First-principles data

vdW-DF3-opt2 predicts that ScZr2Au6 (C2/m) has a N(E) within ~0.2 eV of EF of 0.428 states/eV per atom.
r2SCAN+D4 gives a CsBiSTe(11-20) slab (R3m) (13.0 Å film) a γ_surf of 0.3 J m⁻².